Calculated properties

Ru3Ga (No. 139), constrained to the Mn3Ga lattice / GGA-PBEsol / calculated bandgap 0.0 eV
PbSi5C6 (No. 156) / r²SCAN / calculated bandgap 0.4 eV